Cd15Zn16AlPTe31 (Cm, monoclinic), (100) facet / r2SCAN / E_surf: 0.29 J/m^2
MgBeSi2N4 (Pc, monoclinic), (110) facet / r2SCAN (remark: may be polar) / E_surf: 2.14 J/m^2
NaSbSe2 (C2/c, monoclinic), (111) facet / r²SCAN+rVV10 / E_surf: 0.35 J/m^2
Os4ZnGa6Si (P2, monoclinic), (11-1) facet / r2SCAN (remark: may be polar) / E_surf: 1.77 J/m^2
CaLaAlGeO6 (R3, rhombohedral), (02-21) facet / r2SCAN / E_surf: 1.37 J/m^2
L10-ordered MnGa, (100) facet / r2SCAN / E_surf: 1.51 J/m^2
pyrite-type RuO2, (100) facet / r2SCAN / E_surf: 1.75 J/m^2
Mg2InNbN4 (I-42m, tetragonal), (101) facet / r²SCAN+rVV10 (remark: may be polar) / E_surf: 2.26 J/m^2
Na2Co5O10 (C2/m, monoclinic), (201) facet / r²SCAN+U+rVV10 / E_surf: 1.15 J/m^2
AuHf30C15PBr29 (Cm, monoclinic), (110) facet / r2SCAN / E_surf: 0.92 J/m^2
Mg2Be3(PO4)3(OH)·6H2O (P63, hexagonal), (10-11) facet / r2SCAN / E_surf: 0.76 J/m^2
BaCa2O3 (P-3m1), (01-12) surface / r2SCAN / E_surf: 0.50 J/m^2
Na7Mg8CdOF23 (Pm, monoclinic), (101) facet / r²SCAN+rVV10 / E_surf: 0.81 J/m^2
NaMoO3 (Cmcm), (010) surface / r2SCAN / E_surf: 0.41 J/m^2
CuNbS3 (Pnma, orthorhombic), (103) facet / r2SCAN / E_surf: 0.27 J/m^2
MgZnSe2 (Pna21), (320) surface / r²SCAN+rVV10 / E_surf: 0.55 J/m^2
Ni2SiO4 (Fd-3m, cubic), (100) facet / r2SCAN (remark: may be polar) / E_surf: 2.17 J/m^2
LaCeTiO5 (P21/m, monoclinic), (001) facet / r2SCAN / E_surf: 0.44 J/m^2
BiCuO2 (P2/c, monoclinic), (010) facet / r²SCAN+U+rVV10 / E_surf: 0.20 J/m^2
Ta3AuC2 (P-3m1, trigonal), (0001) facet / PBEsol / E_surf: 1.23 J/m^2
ScSnSbO6 (P42nm, tetragonal), (100) facet / r2SCAN / E_surf: 1.42 J/m^2
CeThO4 (P-3m1, trigonal), (01-12) facet / r²SCAN+rVV10 / E_surf: 1.31 J/m^2
Ag15Cd8ZnAlGe7Se32 (P1), (10-1) surface / r2SCAN / E_surf: 0.33 J/m^2
AgBi4ReO10 (P-1, triclinic), (11-2) facet / r2SCAN (remark: perhaps lowered by a distortion) / E_surf: 0.30 J/m^2
Zr4W5Mo3 (R-3m, rhombohedral), (10-14) facet / r2SCAN / E_surf: 3.14 J/m^2
CaSnSe2 (I41/amd, tetragonal), (100) facet / r²SCAN+rVV10 / E_surf: 0.39 J/m^2
Zr3WReOsSi3 (Pm), (111) surface / r2SCAN / E_surf: 2.52 J/m^2
SrAg2GeS4 (P3221), (0001) surface / r²SCAN+rVV10 (remark: perhaps lowered by a distortion) / E_surf: 0.52 J/m^2
ZnBe3O4 (I-42m, tetragonal), (110) facet / r2SCAN / E_surf: 1.33 J/m^2
Pb2Pa2O7 (Fd-3m, cubic), (331) facet / r2SCAN / E_surf: 0.74 J/m^2
1T-TiS2 (P-3m1), (0001) surface / r²SCAN+D4 / E_surf: 0.15 J/m^2
Au2SiS3 (Fmmm, orthorhombic), (010) facet / r²SCAN+rVV10 / E_surf: 0.14 J/m^2